Computed values

DD-r2SCANH with spin-orbit coupling gives CsSbO$_{2}$ in C2/c a lowest direct band-to-band transition energy minus band gap in DD-r2SCANH of 0.03 eV.